Relaxed structures from a DFT study of P on C's site at the Si core of the basal 90° Shockley partial in SiC (P63mc)

They can include metastable forms and reference structures, such as a clean host or a free molecule. Learned potentials proposed many of the starting structures, and made any amorphous part.

The defect in the dipole's cell (C447PSi448, charge -1), relaxed in r2SCAN:
896
Lattice="19.5304 -20.1947 -1.4829 17.7455 20.1947 1.5496 0 0 12.3107" pbc="T T T"
C 7.016 -2.982 -0.084
Si 5.34 -2.255 -0.099
C 19.118 -17.967 -0.01
Si 20.911 -17.344 -0.019
C 15.697 -15.421 0.01
C 20.991 -15.449 0
Si 17.467 -14.8 0.009
Si 22.781 -14.826 0.002
C 17.503 -12.906 0.022
C 22.818 -12.92 0.025
Si 15.737 -12.277 0.026
Si 21.043 -12.285 0.025
Si 26.39 -12.313 0.045
C 10.428 -10.419 0.028
C 15.736 -10.396 0.038
C 21.052 -10.39 0.04
C 26.399 -10.396 0.05
Si 13.961 -9.782 0.038
Si 19.27 -9.759 0.042
Si 24.619 -9.744 0.045
C 8.648 -7.955 0.005
Si 10.419 -7.362 0.038
C 31.825 -5.319 0.044
Si 6.938 -4.856 -0.032
C 33.777 -2.815 0.027
Si 32.024 -2.138 0.042
C 13.938 -7.902 0.052
C 19.246 -7.864 0.056
C 24.615 -7.826 0.053
C 29.981 -7.834 0.061
Si 15.692 -7.26 0.059
Si 21.016 -7.229 0.057
Si 26.4 -7.169 0.055
C 10.411 -5.511 0.06
C 15.638 -5.376 0.078
C 20.957 -5.34 0.069
C 26.384 -5.242 0.058
Si 12.136 -4.822 0.081
Si 17.384 -4.727 0.078
Si 22.724 -4.688 0.071
Si 28.188 -4.56 0.054
C 12.081 -2.936 0.126
C 17.264 -2.835 0.094
C 22.584 -2.799 0.091
C 28.194 -2.586 0.073
Si 15.472 -2.219 0.111
Si 20.766 -2.182 0.089
Si 26.195 -2.04 0.08
C 15.241 -0.334 0.136
C 20.54 -0.302 0.093
C 25.784 -0.216 0.118
Si 18.747 0.324 0.099
Si 24.015 0.366 0.092
Si 10.319 -2.41 0.153
Si 13.419 0.278 0.188
C 9.895 -0.576 0.449
C 8.31 -0.56 1.102
Si 7.892 -2.394 1.442
C 2.944 -0.318 1.425
Si 4.767 0.293 1.372
C 4.945 2.184 1.436
Si 6.782 2.768 1.441
Si 18.254 -17.331 1.532
C 23.663 -15.47 1.536
C 18.336 -15.439 1.544
Si 20.115 -14.811 1.543
Si 7.768 -7.355 1.538
C 7.781 -5.498 1.522
C 4.447 -2.877 1.452
Si 2.725 -2.214 1.46
C 34.913 -0.289 1.543
C 29.68 -0.181 1.505
Si 36.705 0.335 1.533
Si 31.441 0.388 1.534
Si 33.368 2.884 1.55
C 6.823 4.677 1.495
Si 10.433 10.434 1.547
C 15.804 12.309 1.535
C 21.102 12.282 1.535
Si 17.589 12.931 1.532
Si 22.874 12.884 1.535
Si 12.249 12.974 1.537
C 17.653 14.824 1.515
C 22.912 14.761 1.513
Si 14.115 15.486 1.52
Si 19.443 15.451 1.507
C 19.569 17.348 1.479
Si 17.828 17.997 1.488
Si 14.834 -14.778 1.551
C 14.86 -12.893 1.563
C 20.155 -12.911 1.56
C 25.49 -12.943 1.577
Si 13.091 -12.276 1.565
Si 18.384 -12.282 1.564
Si 23.714 -12.292 1.568
C 13.088 -10.407 1.574
C 18.388 -10.393 1.578
C 23.726 -10.386 1.58
Si 11.312 -9.812 1.57
Si 16.612 -9.766 1.58
Si 21.942 -9.752 1.581
Si 27.292 -9.742 1.59
C 11.3 -7.949 1.578
C 16.585 -7.876 1.595
C 21.926 -7.848 1.593
C 27.298 -7.812 1.592
Si 13.051 -7.302 1.593
Si 18.347 -7.242 1.597
Si 23.705 -7.203 1.594
Si 29.084 -7.164 1.594
C 13.015 -5.427 1.616
C 18.286 -5.356 1.612
C 23.661 -5.306 1.603
C 29.102 -5.232 1.587
Si 9.543 -4.921 1.601
Si 14.747 -4.754 1.621
Si 20.044 -4.712 1.612
Si 30.937 -4.652 1.581
Si 25.442 -4.631 1.604
C 14.643 -2.861 1.648
C 19.913 -2.821 1.625
C 31.025 -2.756 1.569
C 25.339 -2.741 1.614
Si 18.11 -2.2 1.633
Si 34.699 -2.182 1.559
Si 23.47 -2.144 1.619
Si 29.226 -2.02 1.589
C 17.897 -0.315 1.642
C 23.178 -0.275 1.63
Si 21.394 0.339 1.627
C 10.507 2.085 1.645
C 15.927 2.203 1.635
C 21.235 2.232 1.611
C 31.601 2.28 1.551
C 26.429 2.385 1.598
Si 12.3 2.769 1.64
Si 17.692 2.838 1.62
Si 22.982 2.873 1.604
Si 28.164 3.017 1.563
C 12.235 4.673 1.599
C 17.608 4.728 1.596
C 22.916 4.76 1.589
C 28.179 4.872 1.567
Si 8.628 5.288 1.56
Si 14.019 5.332 1.595
Si 19.376 5.365 1.59
Si 24.665 5.42 1.583
Si 29.948 5.447 1.565
C 8.637 7.22 1.554
C 13.992 7.24 1.574
C 19.337 7.259 1.573
C 24.641 7.296 1.574
C 29.955 7.32 1.574
Si 12.205 7.864 1.567
Si 17.559 7.88 1.571
Si 22.87 7.89 1.572
Si 28.178 7.914 1.573
C 12.209 9.777 1.551
C 17.551 9.771 1.555
C 22.857 9.764 1.559
Si 15.779 10.408 1.551
Si 21.091 10.394 1.553
Si 26.397 10.374 1.566
C 9.558 -3.09 1.663
Si 12.862 -2.261 1.673
Si 16.091 0.309 1.664
Si 26.646 0.519 1.679
C 12.57 -0.378 1.755
Si 10.702 0.184 1.887
Si 7.495 0.206 2.749
C 5.626 -0.36 2.882
Si 6.938 -4.856 3.046
C 7.016 -2.982 2.994
Si 5.34 -2.255 2.979
Si 2.087 0.322 2.975
Si 28.811 0.542 3.015
C 7.688 2.105 2.969
C 2.252 2.214 2.996
Si 4.063 2.827 2.984
Si 5.934 5.334 3.036
C 20.296 14.806 3.05
Si 22.076 15.42 3.044
C 16.92 17.362 3.034
C 19.118 -17.967 3.067
Si 20.911 -17.344 3.057
C 15.696 -15.422 3.088
C 20.991 -15.449 3.077
Si 17.466 -14.801 3.086
Si 22.781 -14.825 3.079
C 17.502 -12.906 3.1
C 22.818 -12.919 3.102
Si 15.737 -12.277 3.103
Si 21.043 -12.284 3.102
Si 26.39 -12.311 3.122
C 10.428 -10.42 3.107
C 15.736 -10.397 3.116
C 21.053 -10.389 3.116
C 26.4 -10.392 3.126
Si 13.961 -9.782 3.116
Si 19.271 -9.759 3.119
Si 24.62 -9.742 3.122
C 8.647 -7.956 3.083
C 13.938 -7.902 3.13
C 19.247 -7.863 3.133
C 24.616 -7.825 3.131
C 29.977 -7.823 3.131
Si 10.419 -7.362 3.116
Si 15.692 -7.26 3.136
Si 21.019 -7.228 3.134
Si 26.4 -7.166 3.133
C 10.411 -5.511 3.138
C 20.961 -5.338 3.146
C 31.824 -5.317 3.119
C 26.385 -5.247 3.138
Si 22.731 -4.686 3.145
Si 28.185 -4.557 3.123
C 33.762 -2.811 3.097
C 28.176 -2.588 3.11
Si 31.993 -2.139 3.098
C 32.277 -0.259 3.075
Si 34.06 0.351 3.079
C 34.22 2.243 3.086
C 23.854 2.259 3.145
C 29.012 2.404 3.092
Si 9.544 2.692 3.137
Si 20.348 2.852 3.148
Si 30.767 2.939 3.091
Si 25.569 2.953 3.137
C 9.528 4.627 3.116
C 14.931 4.711 3.139
C 20.269 4.739 3.131
C 25.543 4.825 3.123
C 30.817 4.818 3.102
Si 11.32 5.297 3.129
Si 16.706 5.354 3.132
Si 22.029 5.379 3.125
Si 27.299 5.46 3.109
C 11.311 7.221 3.108
C 16.67 7.253 3.113
C 21.994 7.267 3.112
C 27.293 7.325 3.112
Si 9.531 7.866 3.094
Si 14.885 7.873 3.11
Si 20.22 7.882 3.11
Si 25.519 7.905 3.111
C 9.537 9.789 3.084
C 14.884 9.772 3.093
C 20.208 9.767 3.095
C 25.51 9.769 3.105
Si 13.108 10.417 3.089
Si 18.441 10.403 3.091
Si 23.739 10.382 3.096
C 13.133 12.327 3.077
C 18.461 12.298 3.073
C 23.74 12.256 3.079
Si 14.927 12.944 3.073
Si 20.238 12.916 3.07
C 14.988 14.839 3.06
Si 16.791 15.466 3.052
C 15.638 -5.377 3.156
Si 12.136 -4.822 3.159
Si 17.384 -4.727 3.155
C 12.081 -2.936 3.203
C 17.262 -2.836 3.171
C 22.604 -2.797 3.155
Si 10.319 -2.41 3.23
Si 15.471 -2.219 3.188
Si 20.777 -2.182 3.159
Si 26.205 -2.048 3.153
C 15.24 -0.334 3.213
C 20.545 -0.302 3.165
C 25.786 -0.219 3.201
Si 18.75 0.324 3.174
Si 24.018 0.364 3.172
C 13.238 2.171 3.191
C 18.592 2.217 3.159
Si 15.012 2.819 3.171
Si 13.419 0.278 3.266
C 9.895 -0.576 3.527
C 8.31 -0.56 4.179
C 4.447 -2.877 4.53
Si 7.892 -2.394 4.52
Si 2.725 -2.214 4.538
C 2.944 -0.318 4.504
Si 4.767 0.293 4.45
C 4.945 2.184 4.514
Si 6.782 2.768 4.518
C 18.029 19.892 4.549
Si 18.255 -17.33 4.608
C 23.663 -15.47 4.614
C 18.337 -15.438 4.622
Si 14.834 -14.777 4.629
Si 20.115 -14.81 4.62
C 14.859 -12.893 4.64
C 20.155 -12.911 4.637
Si 13.09 -12.277 4.642
Si 18.384 -12.282 4.641
Si 23.714 -12.292 4.645
Si 11.312 -9.812 4.648
Si 7.768 -7.355 4.616
C 7.781 -5.498 4.599
C 31.022 -2.754 4.638
Si 34.698 -2.182 4.627
Si 29.222 -2.019 4.606
C 34.911 -0.289 4.615
C 29.665 -0.178 4.571
Si 36.704 0.335 4.608
Si 31.433 0.388 4.605
C 31.599 2.279 4.627
Si 33.367 2.883 4.626
Si 28.162 3.014 4.635
C 6.823 4.677 4.573
C 28.178 4.87 4.642
Si 8.628 5.288 4.637
Si 29.947 5.446 4.642
C 8.637 7.22 4.631
Si 12.205 7.865 4.645
Si 17.559 7.879 4.649
Si 22.87 7.89 4.649
C 12.208 9.779 4.629
C 17.552 9.771 4.633
C 22.857 9.764 4.636
Si 10.431 10.441 4.621
Si 15.779 10.407 4.629
Si 21.091 10.394 4.631
Si 26.397 10.374 4.644
C 15.806 12.308 4.613
C 21.102 12.282 4.613
Si 17.59 12.931 4.61
Si 22.874 12.883 4.613
Si 12.248 12.977 4.612
C 17.654 14.822 4.593
C 22.912 14.761 4.591
Si 14.112 15.488 4.596
Si 19.444 15.451 4.585
C 19.572 17.348 4.557
Si 17.832 17.997 4.566
C 25.49 -12.943 4.653
C 13.088 -10.408 4.652
C 18.388 -10.393 4.655
C 23.726 -10.386 4.657
Si 16.612 -9.766 4.657
Si 21.941 -9.752 4.658
Si 27.292 -9.742 4.668
C 11.3 -7.949 4.656
C 16.585 -7.876 4.672
C 21.926 -7.848 4.67
C 27.298 -7.812 4.671
Si 13.051 -7.302 4.67
Si 18.347 -7.243 4.674
Si 23.704 -7.203 4.671
Si 29.084 -7.164 4.666
C 13.015 -5.427 4.694
C 18.286 -5.356 4.689
C 23.66 -5.307 4.681
C 29.101 -5.231 4.661
Si 9.543 -4.921 4.678
Si 14.747 -4.754 4.699
Si 20.044 -4.711 4.687
Si 30.936 -4.651 4.654
Si 25.441 -4.632 4.679
C 9.558 -3.09 4.741
C 14.643 -2.86 4.726
C 19.913 -2.821 4.695
C 25.337 -2.742 4.691
Si 18.11 -2.2 4.707
Si 23.467 -2.144 4.692
C 17.897 -0.315 4.716
C 23.171 -0.276 4.706
Si 16.092 0.309 4.74
Si 21.39 0.339 4.701
C 10.507 2.085 4.723
C 15.927 2.203 4.712
C 21.234 2.232 4.689
C 26.425 2.386 4.677
Si 12.3 2.769 4.718
Si 17.691 2.838 4.696
Si 22.981 2.873 4.681
C 12.235 4.673 4.676
C 17.608 4.728 4.673
C 22.915 4.761 4.666
Si 14.018 5.332 4.672
Si 19.376 5.365 4.667
Si 24.665 5.421 4.661
C 13.991 7.24 4.651
C 19.337 7.259 4.651
C 24.641 7.296 4.652
C 29.955 7.319 4.651
Si 28.178 7.914 4.652
Si 12.862 -2.261 4.751
C 12.57 -0.378 4.833
Si 26.629 0.519 4.765
Si 10.702 0.184 4.965
Si 7.495 0.206 5.827
C 5.627 -0.36 5.96
C 7.688 2.105 6.047
C 19.117 -17.967 6.144
Si 20.91 -17.344 6.135
Si 6.938 -4.856 6.124
C 7.016 -2.982 6.072
C 28.191 -2.584 6.15
Si 5.34 -2.255 6.057
C 32.282 -0.257 6.145
Si 2.086 0.322 6.053
Si 28.799 0.556 6.084
C 2.252 2.214 6.073
Si 4.062 2.827 6.062
Si 5.933 5.334 6.113
Si 14.927 12.944 6.149
Si 20.238 12.916 6.148
C 14.988 14.839 6.135
C 20.296 14.806 6.128
Si 22.076 15.42 6.122
Si 16.79 15.466 6.128
C 16.919 17.362 6.108
C 15.699 -15.418 6.165
C 20.991 -15.449 6.155
Si 17.468 -14.799 6.164
Si 22.781 -14.826 6.156
C 17.503 -12.905 6.178
C 22.818 -12.92 6.178
Si 15.737 -12.278 6.181
Si 21.043 -12.285 6.179
Si 26.39 -12.313 6.199
C 10.428 -10.42 6.184
C 15.736 -10.397 6.193
C 21.052 -10.39 6.193
C 26.399 -10.396 6.202
Si 13.961 -9.783 6.194
Si 19.27 -9.759 6.196
Si 24.619 -9.744 6.199
C 8.648 -7.956 6.161
C 13.939 -7.902 6.207
C 19.246 -7.864 6.21
C 24.615 -7.826 6.209
C 29.981 -7.834 6.201
Si 10.419 -7.362 6.194
Si 15.692 -7.26 6.214
Si 21.016 -7.229 6.211
Si 26.4 -7.169 6.21
C 10.411 -5.511 6.216
C 15.638 -5.376 6.233
C 20.957 -5.34 6.223
C 31.824 -5.319 6.193
C 26.384 -5.242 6.218
Si 12.136 -4.822 6.236
Si 17.385 -4.727 6.232
Si 22.724 -4.689 6.219
Si 28.187 -4.56 6.193
C 17.265 -2.835 6.248
C 22.583 -2.799 6.22
C 33.774 -2.814 6.167
Si 20.765 -2.182 6.231
Si 32.02 -2.138 6.154
Si 26.191 -2.041 6.225
C 20.537 -0.301 6.239
Si 18.745 0.324 6.25
Si 24.002 0.367 6.248
Si 34.063 0.353 6.152
C 18.59 2.217 6.236
C 34.222 2.244 6.162
C 23.85 2.262 6.224
C 29.009 2.41 6.165
Si 9.544 2.692 6.215
Si 15.012 2.819 6.248
Si 20.345 2.853 6.224
Si 30.767 2.941 6.167
Si 25.568 2.953 6.216
C 9.528 4.627 6.194
C 14.931 4.711 6.216
C 20.268 4.74 6.208
C 25.543 4.824 6.201
C 30.817 4.819 6.179
Si 11.32 5.298 6.206
Si 16.707 5.354 6.209
Si 22.028 5.381 6.202
Si 27.301 5.455 6.188
C 11.311 7.221 6.185
C 16.67 7.253 6.19
C 21.993 7.268 6.189
C 27.294 7.321 6.19
Si 9.531 7.866 6.17
Si 14.885 7.873 6.187
Si 20.22 7.882 6.187
Si 25.52 7.904 6.189
C 9.537 9.789 6.159
C 14.884 9.772 6.17
C 20.208 9.767 6.172
C 25.511 9.768 6.183
Si 13.108 10.417 6.165
Si 18.441 10.403 6.169
Si 23.739 10.381 6.174
C 13.133 12.327 6.152
C 18.461 12.299 6.151
C 23.74 12.256 6.157
C 12.081 -2.936 6.281
Si 10.319 -2.41 6.308
Si 15.472 -2.219 6.265
C 15.241 -0.334 6.29
C 25.763 -0.219 6.276
Si 13.419 0.278 6.343
C 13.238 2.171 6.268
C 9.896 -0.576 6.604
C 8.31 -0.56 7.257
Si 29.361 -1.947 7.522
Si 4.767 0.293 7.528
C 4.446 -2.877 7.608
Si 7.893 -2.394 7.597
Si 2.724 -2.214 7.616
C 2.943 -0.318 7.581
C 29.696 -0.134 7.627
C 4.945 2.184 7.591
Si 6.781 2.768 7.596
C 19.569 17.348 7.635
Si 17.827 17.997 7.643
C 18.026 19.893 7.626
Si 18.256 -17.33 7.687
C 23.662 -15.47 7.691
C 18.337 -15.438 7.699
Si 14.834 -14.779 7.707
Si 20.116 -14.81 7.698
C 14.859 -12.894 7.718
C 20.155 -12.911 7.715
C 25.49 -12.944 7.731
Si 13.09 -12.277 7.72
Si 18.385 -12.282 7.718
Si 23.714 -12.295 7.722
C 13.088 -10.408 7.729
C 18.389 -10.393 7.732
C 23.724 -10.39 7.733
Si 11.312 -9.812 7.726
Si 16.612 -9.766 7.735
Si 21.939 -9.754 7.735
Si 27.291 -9.75 7.744
C 11.3 -7.949 7.733
C 16.584 -7.876 7.75
C 21.922 -7.852 7.747
C 27.296 -7.823 7.747
Si 7.768 -7.355 7.694
Si 13.051 -7.301 7.748
Si 23.698 -7.21 7.748
Si 29.089 -7.195 7.734
C 7.781 -5.498 7.677
C 29.107 -5.267 7.724
Si 30.941 -4.66 7.729
C 31.062 -2.758 7.697
C 25.276 -2.746 7.746
Si 34.693 -2.18 7.707
C 34.907 -0.288 7.693
Si 36.702 0.335 7.685
Si 31.455 0.409 7.678
C 31.607 2.29 7.703
Si 33.372 2.889 7.704
Si 28.164 3 7.719
C 6.823 4.677 7.65
C 22.912 4.765 7.742
C 28.179 4.86 7.724
Si 8.628 5.288 7.715
Si 19.376 5.366 7.744
Si 24.664 5.421 7.739
Si 29.946 5.442 7.721
C 8.637 7.22 7.708
C 13.992 7.24 7.729
C 19.337 7.259 7.728
C 24.641 7.296 7.73
C 29.954 7.316 7.729
Si 12.206 7.864 7.722
Si 17.559 7.88 7.726
Si 22.869 7.889 7.727
Si 28.178 7.913 7.729
C 12.209 9.777 7.706
C 17.551 9.771 7.71
C 22.857 9.764 7.714
Si 10.433 10.434 7.695
Si 15.779 10.408 7.707
Si 21.091 10.394 7.709
Si 26.397 10.374 7.721
C 15.804 12.309 7.691
C 21.102 12.282 7.691
Si 17.589 12.931 7.687
Si 22.874 12.883 7.691
Si 12.249 12.974 7.687
C 17.653 14.824 7.67
C 22.912 14.761 7.669
Si 14.114 15.486 7.671
Si 19.443 15.451 7.663
Si 18.347 -7.243 7.752
C 13.016 -5.427 7.771
C 18.286 -5.356 7.767
C 23.651 -5.313 7.759
Si 9.543 -4.921 7.756
Si 14.747 -4.754 7.777
Si 20.043 -4.711 7.765
Si 25.425 -4.643 7.755
C 9.558 -3.09 7.819
C 14.645 -2.86 7.804
C 19.914 -2.82 7.775
Si 12.863 -2.261 7.829
Si 18.11 -2.199 7.786
Si 23.42 -2.143 7.754
C 17.897 -0.315 7.795
C 23.151 -0.272 7.781
Si 16.092 0.309 7.819
Si 21.376 0.342 7.777
Si 26.623 0.507 7.822
C 10.507 2.085 7.8
C 15.927 2.203 7.79
C 21.229 2.235 7.765
C 26.425 2.379 7.754
Si 12.3 2.769 7.796
Si 17.691 2.839 7.774
Si 22.973 2.881 7.756
C 12.235 4.673 7.754
C 17.608 4.728 7.751
Si 14.019 5.332 7.75
C 12.57 -0.378 7.91
Si 10.703 0.184 8.043
Si 7.495 0.206 8.905
C 5.626 -0.36 9.037
C 7.016 -2.982 9.15
Si 5.34 -2.255 9.134
Si 2.086 0.322 9.13
C 7.688 2.105 9.125
Si 4.062 2.827 9.139
C 19.118 -17.967 9.222
Si 20.911 -17.344 9.213
C 15.7 -15.418 9.243
C 20.991 -15.449 9.233
Si 17.469 -14.799 9.241
Si 22.781 -14.826 9.235
C 8.648 -7.956 9.238
Si 6.938 -4.856 9.201
C 32.274 -0.249 9.229
Si 34.062 0.354 9.233
Si 28.806 0.505 9.199
C 2.251 2.214 9.151
C 34.222 2.245 9.241
C 29.011 2.38 9.249
Si 30.767 2.933 9.248
Si 5.933 5.333 9.191
Si 9.532 7.865 9.248
C 9.538 9.787 9.237
C 14.883 9.773 9.248
Si 13.107 10.417 9.243
Si 18.44 10.403 9.246
C 13.131 12.329 9.23
C 18.461 12.299 9.229
C 23.74 12.256 9.235
Si 14.926 12.946 9.228
Si 20.238 12.917 9.226
C 14.986 14.841 9.214
C 20.296 14.806 9.206
Si 22.076 15.42 9.2
Si 16.789 15.466 9.207
C 16.915 17.363 9.187
C 17.504 -12.905 9.255
C 22.818 -12.92 9.257
Si 15.737 -12.277 9.258
Si 21.043 -12.285 9.257
Si 26.39 -12.315 9.277
C 10.428 -10.42 9.261
C 15.736 -10.397 9.271
C 21.052 -10.391 9.272
C 26.398 -10.397 9.281
Si 13.961 -9.782 9.271
Si 19.27 -9.76 9.274
Si 24.613 -9.753 9.277
C 13.939 -7.902 9.285
C 19.245 -7.864 9.288
C 24.602 -7.842 9.286
C 29.978 -7.832 9.286
Si 10.419 -7.362 9.271
Si 15.692 -7.26 9.291
Si 21.016 -7.23 9.289
Si 26.381 -7.204 9.288
C 10.411 -5.511 9.293
C 15.638 -5.376 9.311
C 20.956 -5.34 9.301
C 26.355 -5.292 9.293
C 31.822 -5.313 9.274
Si 12.137 -4.822 9.314
Si 28.175 -4.767 9.28
Si 17.385 -4.727 9.31
Si 22.722 -4.689 9.301
C 17.265 -2.835 9.326
C 22.588 -2.797 9.311
C 33.761 -2.808 9.252
P 28.125 -2.514 9.266
Si 15.472 -2.219 9.343
Si 20.765 -2.181 9.315
Si 32.001 -2.127 9.253
Si 25.92 -1.976 9.311
C 20.538 -0.3 9.322
C 25.714 -0.167 9.35
Si 18.745 0.325 9.33
Si 23.966 0.397 9.324
C 13.239 2.171 9.346
C 18.59 2.218 9.315
C 23.837 2.278 9.3
Si 9.544 2.692 9.292
Si 15.012 2.819 9.326
Si 20.344 2.854 9.304
Si 25.566 2.95 9.292
C 9.528 4.627 9.271
C 14.931 4.711 9.294
C 20.268 4.74 9.286
C 25.542 4.822 9.278
C 30.816 4.813 9.257
Si 11.32 5.297 9.284
Si 16.707 5.354 9.287
Si 22.027 5.381 9.281
Si 27.3 5.455 9.264
C 11.311 7.22 9.263
C 16.67 7.253 9.268
C 21.993 7.268 9.268
C 27.293 7.321 9.267
Si 14.885 7.873 9.265
Si 20.22 7.882 9.265
Si 25.519 7.904 9.267
C 20.208 9.767 9.25
C 25.511 9.768 9.26
Si 23.739 10.381 9.251
C 12.081 -2.936 9.359
Si 10.319 -2.41 9.386
C 15.241 -0.333 9.369
Si 13.419 0.278 9.421
C 9.896 -0.576 9.682
C 8.31 -0.56 10.334
Si 4.767 0.293 10.605
C 4.446 -2.877 10.685
Si 7.893 -2.394 10.675
Si 2.724 -2.214 10.693
C 2.943 -0.318 10.659
C 4.945 2.184 10.669
Si 6.781 2.768 10.674
C 6.823 4.677 10.728
C 17.653 14.824 10.748
C 22.912 14.761 10.747
Si 19.443 15.451 10.74
C 19.569 17.348 10.712
Si 17.827 17.997 10.72
C 18.026 19.893 10.703
Si 18.257 -17.33 10.765
C 23.662 -15.47 10.769
C 18.337 -15.438 10.777
Si 14.836 -14.776 10.785
Si 20.116 -14.81 10.776
C 14.86 -12.892 10.796
C 20.155 -12.911 10.793
C 25.49 -12.944 10.81
Si 13.091 -12.276 10.797
Si 18.385 -12.282 10.797
Si 23.714 -12.295 10.802
C 13.088 -10.408 10.807
C 18.388 -10.393 10.811
C 23.724 -10.39 10.815
Si 11.312 -9.812 10.803
Si 16.612 -9.766 10.813
Si 21.94 -9.754 10.814
Si 27.291 -9.75 10.825
C 11.3 -7.949 10.811
C 16.584 -7.876 10.828
C 21.922 -7.851 10.826
C 27.296 -7.823 10.827
Si 7.768 -7.355 10.771
Si 13.051 -7.301 10.825
Si 18.347 -7.243 10.83
Si 23.698 -7.209 10.828
Si 29.089 -7.195 10.836
C 7.781 -5.498 10.754
C 13.016 -5.427 10.849
C 18.286 -5.356 10.845
C 23.652 -5.313 10.837
C 29.108 -5.267 10.835
Si 9.543 -4.921 10.834
Si 20.043 -4.712 10.844
Si 30.943 -4.66 10.817
Si 25.426 -4.642 10.84
C 31.066 -2.76 10.821
Si 34.694 -2.18 10.788
C 34.908 -0.288 10.772
C 29.713 -0.139 10.775
Si 36.703 0.335 10.764
Si 31.465 0.408 10.779
C 21.23 2.234 10.846
C 31.61 2.291 10.786
C 26.429 2.38 10.83
Si 22.974 2.881 10.841
Si 33.374 2.89 10.783
Si 28.166 3.005 10.793
C 12.235 4.673 10.831
C 17.608 4.728 10.829
C 22.913 4.765 10.824
C 28.18 4.864 10.798
Si 8.628 5.288 10.792
Si 14.019 5.332 10.828
Si 19.376 5.366 10.823
Si 24.665 5.421 10.817
Si 29.948 5.444 10.798
C 8.637 7.22 10.786
C 13.992 7.24 10.807
C 19.337 7.259 10.807
C 24.641 7.296 10.807
C 29.955 7.317 10.807
Si 12.205 7.864 10.8
Si 17.559 7.88 10.804
Si 22.87 7.889 10.805
Si 28.179 7.913 10.806
C 12.209 9.777 10.784
C 17.551 9.771 10.788
C 22.857 9.764 10.792
Si 10.433 10.434 10.776
Si 15.779 10.408 10.784
Si 21.091 10.394 10.786
Si 26.397 10.374 10.799
C 15.804 12.31 10.769
C 21.102 12.282 10.768
Si 17.589 12.931 10.765
Si 22.874 12.883 10.769
Si 12.247 12.976 10.767
Si 14.113 15.49 10.751
Si 14.747 -4.754 10.854
C 9.558 -3.09 10.896
C 14.644 -2.86 10.882
C 19.914 -2.82 10.857
C 25.277 -2.745 10.872
Si 12.863 -2.261 10.906
Si 18.11 -2.199 10.865
Si 23.422 -2.142 10.868
C 17.897 -0.315 10.875
C 23.157 -0.272 10.867
Si 16.092 0.309 10.897
Si 21.38 0.342 10.864
Si 26.642 0.51 10.898
C 10.507 2.085 10.878
C 15.927 2.203 10.868
Si 12.3 2.769 10.873
Si 17.691 2.839 10.853
Si 29.365 -1.948 10.987
C 12.57 -0.378 10.988
Si 10.702 0.184 11.12
Si 7.495 0.206 11.982
C 5.626 -0.36 12.114
Si 2.086 0.322 12.208
C 7.688 2.105 12.202
C 2.252 2.214 12.229
Si 4.062 2.827 12.217
C 32.292 -0.257 12.315
Si 34.069 0.353 12.316
Si 28.814 0.558 12.282
C 34.224 2.245 12.32
C 29.014 2.415 12.331
Si 30.771 2.944 12.327
C 9.528 4.627 12.349
C 30.819 4.821 12.336
Si 5.933 5.333 12.269
Si 27.301 5.456 12.341
C 11.311 7.22 12.341
C 16.67 7.253 12.346
C 21.993 7.268 12.346
C 27.294 7.322 12.344
Si 9.532 7.865 12.326
Si 14.885 7.873 12.343
Si 20.22 7.882 12.343
Si 25.52 7.904 12.344
C 9.538 9.787 12.316
C 14.883 9.773 12.326
C 20.208 9.767 12.328
C 25.511 9.769 12.338
Si 13.107 10.417 12.321
Si 18.44 10.403 12.324
Si 23.739 10.381 12.329
C 13.131 12.329 12.308
C 18.461 12.299 12.306
C 23.74 12.256 12.312
Si 14.926 12.946 12.305
Si 20.238 12.917 12.303
C 14.986 14.841 12.291
C 20.295 14.806 12.283
Si 22.076 15.42 12.277
Si 16.789 15.466 12.284
C 16.916 17.363 12.265
C 13.238 2.171 12.424
C 18.591 2.217 12.393
C 23.854 2.261 12.376
Si 9.544 2.692 12.37
Si 15.012 2.819 12.404
Si 20.346 2.853 12.384
Si 25.571 2.95 12.368
C 14.931 4.711 12.372
C 20.268 4.74 12.365
C 25.544 4.823 12.355
Si 11.32 5.297 12.361
Si 16.706 5.354 12.365
Si 22.028 5.381 12.36
C 18.026 19.893 13.782
